With HISS, we obtain for the (001) surface of NaCdSbS$_{3}$ in C2/c (slab thickness = 16.5 Å) (remark: doubtful: it includes the strain energy of another functional's geometry) a surface energy of 0.1 J/m2.